HISS + one-dimensional multiphonon theory with HSE06 coupling gives silicon-site vanadium in beta-Si3N4 (space group P63/m) (net spin 2 μB at charge -1 and 3 μB at charge -2) (remark: other routes probably dominate; such values missed their lab check badly, and real capture can be far faster) a direct nonradiative multiphonon electron capture cross section at T = 300 K, initial charge state -1 of 4.1e-21 cm².

HSE06 + one-dimensional multiphonon theory predicts that a substitutional rhodium dopant (RhSi) in diamond cubic Si (net spin 0 μB at charge +1 and 1 μB at charge 0) (remark: other routes probably dominate; such values missed their lab check badly, and real capture can be far faster) has a hole capture cross section by direct multiphonon emission at 300 K for the defect in charge state 0 of 2.8e-18 cm², a hole capture cross section by direct multiphonon emission at 150 K for the defect in charge state 0 of 3.1e-20 cm², a hole capture cross section by direct multiphonon emission at 450 K for the defect in charge state 0 of 3.1e-17 cm², a nonradiative hole capture coefficient at 300 K, direct multiphonon emission, for a centre initially in charge state 0 of 4.3e-11 cm³/s and an apparent activation energy Eσ for hole capture at charge 0, from the cross-section near 300 K of 0.17 eV.

HISS + one-dimensional multiphonon theory with HSE06 coupling gives hafnium-site chromium (CrHf) in m-HfO2 (net spin 1 μB at charge +1 and 2 μB at charge 0) (remark: the carrier changes its orbital on the way; the host also self-traps holes; from an extrapolated curve; such values missed their lab check badly, and real capture can be far faster) a hole capture cross section by direct multiphonon emission at 300 K for the defect in charge state 0 of 3.2e-16 cm².

HISS + one-dimensional multiphonon theory with HSE06 coupling gives the rhodium interstitial (Rh_{i}) in wurtzite GaN (space group P63mc) (net spin 1 μB at charge +2 and 2 μB at charge +1) (remark: other routes probably dominate; depends on where the coupling is taken; such values missed their lab check badly, and real capture can be far faster) a direct nonradiative multiphonon electron capture cross section at T = 300 K, initial charge state +2 of 1.4e-19 cm².

r2SCAN + one-dimensional multiphonon theory with HSE06 coupling predicts that the iron interstitial (Fe_{i}) in 4H-SiC (space group P63mc) (net spin 3 μB at charge +1 and 2 μB at charge 0, in a metastable form at charge 0) (remark: from an extrapolated curve; other routes probably dominate; such values missed their lab check badly, and real capture can be far faster) has a hole capture cross section by direct multiphonon emission at 300 K for the defect in charge state 0 of 1.4e-21 cm².

DD-r2SCAN + one-dimensional multiphonon theory with HSE06 coupling predicts that silicon-site magnesium (MgSi) in alpha-quartz SiO2 (net spin 0 μB at charge 0 and 1 μB at charge -1) (remark: it has rearranged away from the named sites; a lower electronic state was found; one vibration describes it poorly; near or past the s-wave limit, so it only shows fast capture; such values missed their lab check badly, and real capture can be far faster) has a hole capture cross section by direct multiphonon emission at 300 K for the defect in charge state -1 of 3.6e-11 cm².

DD-r2SCAN + one-dimensional multiphonon theory with HSE06 coupling gives Sn on In's site next to a vacancy of O in InGaZnO4 (space group P2/m) (with its cations ordered, on the In site with 6 O neighbours at a mean 2.19 Å and the O site with 1 Ga + 3 In neighbours at a mean 2.15 Å, net spin 0 μB at charge +3 and 1 μB at charge +2, in a metastable form at charge +2) (remark: one charge is never the lowest (negative U); the pair isn't bound at some charges; one vibration describes it poorly; from an extrapolated curve; near or past the s-wave limit, so it only shows fast capture; such values missed their lab check badly, and real capture can be far faster) a direct nonradiative multiphonon electron capture cross section at T = 300 K, initial charge state +3 of 2.8e-11 cm².